Simulation summary

Compound, Symmetry, Case, Functional, Remark, Result
ordered TiSi0.5Ge0.5, Pmmm, -, DFT (r2SCAN), -, volume 15.2 Å³/atom
ordered Mg0.5Zn0.5Br2, Cmmm, -, PBEsol+D3(BJ), -, volume 24.5 Å³/atom
Al3NPAs, P3m1, (0001) plane strained biaxially by +1%, DFT (LDA), -, total energy per atom referenced to zero strain 2.065 meV per atom; average in-plane stress (σ_xx + σ_yy)/2 (tensile > 0) 1.904 GPa
Y3Sc2BN6, P3m1, -, PET-OMat-S (machine-learned potential), -, lowest Γ-point phonon frequency excluding acoustic modes (imaginary reported as negative) -499.3 cm^-1
Zn3GaN, Pm-3m, -, DFT (PBEsol), without LO-TO splitting, top zone-centre optical mode 398 cm^-1
Pb2ScNbO6, P4/mmm, -, vdW-DF-cx, doubtful: it includes the strain energy of another functional's geometry, formation enthalpy -2.51 eV per atom
Ir6YLuB4, P6/mmm, -, DFT (PBE), -, volume 13.5 Å³/atom
Cs2Ge2Cl3Br3, Cm, -, PET-OMAD-S (machine-learned potential), -, formation enthalpy -1.32 eV per atom